Simulation summary

NbS2Te2W (P3m1); LDA; ΔH_f: -0.7 eV/atom